formula & space group & case & theory & result \\
\hline
C10H6B2F4N4 & C2/m & at 6 GPa & evGW0@r²SCAN & calculated minimum direct band gap 6.519 eV \\
ordered Cu$_{2}$GeTe$_{0.5}$S$_{0.5}$Se$_{2}$ & Cm, #8 & -3% biaxial strain in the (010) plane & DFT-HSE06 & calculated minimum direct band gap 1.010 eV; strain energy E$_{s}$ 14.62 meV atom⁻¹; average in-plane stress (tensile positive) -3.398 GPa \\